Computed values

We ran GGA-PBEsol on rhombohedral Ca2TaTiO6 [R3, rhombohedral] and found that its density is 5.752 g/cm³, its mean distance to the nearest neighbour is 2.051 Å, its lattice constant a is 5.503 Å, its lattice constant c is 13.37 Å and its mean distance from the Ti site to its 6 nearest neighbours is 1.977 Å.

We ran GGA-PBEsol on Ba3NdZn4 [P4/mmm] and found that its density is 5.772 g/cm³, its mean distance to the nearest neighbour is 3.288 Å, its lattice constant a is 3.879 Å, its lattice constant c is 15.64 Å and its mean distance from the Nd site to its 8 nearest neighbours is 3.136 Å.

We ran GGA-PBEsol on tetragonal Fe2CoPt [I4/mmm, tetragonal] and found that its density is 12.52 g/cm³, its mean distance to the nearest neighbour is 2.577 Å, its lattice constant a is 3.654 Å, its lattice constant c is 7.268 Å and its mean distance from the Pt site to its 12 nearest neighbours is 2.579 Å.

We ran r2SCAN meta-GGA on tetragonal CaVNO2 [I4/mcm, tetragonal] and found that its density is 4.270 g/cm³, its mean distance to the nearest neighbour is 2.007 Å, its lattice constant a is 5.290 Å, its lattice constant c is 7.615 Å and its mean distance from the V site to its 6 nearest neighbours is 1.911 Å.